Computed values

r2SCAN+rVV10 gives the (110) Zr5C2N3 surface (I4/mmm, tetragonal) (9.2 Å slab) a N(E) within ~0.2 eV of E_F of 0.203 states/eV per atom.